Ru₃Ag₂Co₂ (space group Cm) | HSEsol (remark: doubtful: it relaxed to a cell whose proportions differ from the given one's by over 8%) | volume per atom: 14 A^3/atom
CdZn2S3 (space group P3m1) | DFT-HSE06 | enthalpy of formation: -0.9 eV/atom
PbCoGdSi₂ (space group Aem2), at 2.5 gigapascals | DFT-PBEsol | magnetization M: 1.4 μ_B/atom
SnInBiTe4, sheet, +1% uniaxial strain along a shortest lattice vector | GW (G0W0 from PBE) | theoretical bandgap energy: 0.5 eV
MgUBa₂S₆ (space group Fm-3m) | DFT-r2SCAN | enthalpy of formation: -1.9 eV/atom
Al₄As₃Sb (space group R3m), +1% [0001] uniaxial strain | N12 | volume per atom: 24 A^3/atom
PdCoMnV (space group Pmmm) | DFT-PBEsol (remark: doubtful) | orbital magnetic moment of the most magnetic element: 0.017 Bohr magnetons | isotropic shear modulus μ (Hill approximation): 112.7 GPa | Young's modulus (Voigt–Reuss–Hill average): 277.6 GPa | ν (Hill average): 0.232 | v_L (polycrystal): 5.891 km s⁻¹ | transverse sound velocity v_t of the polycrystalline aggregate: 3.481 km s⁻¹
Sn3CuPd2 (space group R-3c) | MS2 | electronic DOS in a window of about ±0.4 eV centered on the Fermi energy: 0.438 states/eV per atom